First-principles data

[r2SCAN+rVV10] TiMoN2 [P-3m1] (remark: doubtful: it includes the strain energy of another functional's geometry): E_form = -1.21 eV per atom
[RPBE] GeBiSbS4 [I-4m2]: mean atomic volume = 25.7 Å3/atom
[PBEsol] Cd2SeTe [P3m1]: E_form = -0.45 eV per atom
[r2SCAN] YScInN3 [C2/m], at 12 GPa: mean atomic volume = 12.3 Å3/atom
[PET-OMat-S (machine-learned potential)] PtCoO2 delafossite, -3% axial strain in the [11-20] direction: strain-induced change in total energy = 8.400 meV atom⁻¹, σ (uniaxial, tension positive) = -8.633 GPa
[r2SCAN+D3(BJ)] InGa2Sb3 [I-4m2] (remark: doubtful: the gap is so narrow that the bands may be inverted): effective mass of electrons = 0.02 mₑ
[PBEsol] HfTiO4 [Pmc21]: effective mass of electrons = 1.59 mₑ
[PET-OMat-S+D3(BJ) (machine-learned potential)] 1T-hafnium(IV) selenide: minimum optical phonon frequency ω_min at the Γ point (imaginary modes negative) = 88.28 1/cm
[r2SCAN+rVV10] WTaCSi [R3m]: electronic density of states near the Fermi level (within about 0.2 eV) = 0.697 states/eV per atom, average v_F = 4.325 10⁵ m/s
[PBE+D3(BJ)] Mg3H4Se5 [P-3m1]: lattice constant a = 4.063 Å, cell parameter along the c axis = 15.08 Å, theoretical density = 3.633 g cm⁻³, mean nearest-neighbour (NN) spacing = 1.891 Å, shortest Mg–neighbor distance in the first coordination shell = 2.664 Å, longest Mg–X distance (X = first-shell neighbor) = 2.819 Å
[PBEsol] LaGe2SbTe5 [P3m1]: effective mass of electrons = 0.23 mₑ
[BLYP] AgAl [P-6m2]: product of resistivity and electron mean free path in the ab plane = 10.48 10⁻¹⁶ Ω m², ρλ along the c-axis = 11.99 10⁻¹⁶ Ω m²
[LDA] Ru2B3 [P63/mmc], +2% biaxial strain parallel to (10-10), zero out-of-plane strain: electronic density of states near the Fermi level (within about 0.2 eV) = 0.221 states/eV per atom, strain-induced change in total energy = 18.48 meV atom⁻¹, avg. in-plane stress (+ = tension) = 15.77 GPa
[PBEsol] BiSbCl6, free-standing 2D crystal: mean nearest-neighbour (NN) spacing = 2.668 Å, height difference Δz between the highest and lowest atoms = 3.084 Å, lattice constant a = 6.873 Å, ⟨d⟩ from the Cl site to its 2 NNs = 2.690 Å
[PBEsol] TaSbS5 [I4mm] (remark: doubtful: it includes the strain energy of another functional's geometry): E_form = -0.15 eV per atom
[r2SCAN] MgSn5O6 [Cm] (remark: doubtful): effective mass of electrons = 0.37 mₑ
[SevenNet-0+D3(BJ) (machine-learned potential)] β-quartz germanium(IV) oxide: energy per atom referenced to the C2221 structure = 29.01 meV atom⁻¹
[PET-OMat-S (machine-learned potential)] Pt4CoAl3 [P3m1]: minimum optical phonon frequency ω_min at the Γ point (imaginary modes negative) = 37.24 1/cm
[PBEsol] NiPd [P-3m1]: theoretical density = 10.76 g cm⁻³, mean nearest-neighbour (NN) spacing = 2.499 Å, lattice constant a = 2.646 Å, cell parameter along the c axis = 8.402 Å, ⟨d⟩ from the Pd site to its 12 NNs = 2.673 Å
[PBE] In4SbAs3 [P-43m]: Vickers hardness (empirical model) = 3.437 GPa, longitudinal acoustic velocity (polycrystalline average) = 3.815 km/s, v_t (polycrystal) = 2.078 km/s, Debye temperature from elastic wave velocities = 218.0 K
[rev-vdW-DF2] CuGeSb2Te5 [P3m1]: lattice constant a = 4.190 Å, cell parameter along the c axis = 16.68 Å, theoretical density = 6.665 g cm⁻³, mean nearest-neighbour (NN) spacing = 2.930 Å, shortest Ge–neighbor distance in the first coordination shell = 2.948 Å, longest Ge–X distance (X = first-shell neighbor) = 2.976 Å
[PBE] TaV3Si3Ge [Pmm2], at the lattice parameters of TaTi3Si3Ge: electronic density of states near the Fermi level (within about 0.2 eV) = 0.797 states/eV per atom
[PBEsol+SOC] MgSiSe3, free-standing 2D crystal: electronic density of states near the Fermi level (within about 0.2 eV) = 0.337 states/eV per atom
[PBE] YInN2 [P4/nmm], +1.5% biaxial strain parallel to (001), zero out-of-plane strain: mean nearest-neighbour (NN) spacing = 2.304 Å, shortest N–neighbor distance in the first coordination shell = 2.241 Å, longest N–X distance (X = first-shell neighbor) = 2.473 Å